Crystal  Space group  Functional  Calculated electronic band gap Eg with SOC included [eV]
monoclinic zirconium(IV) telluride (ZrTe2)  C2/m, No. 12  hybrid DFT (HSE06)  0.00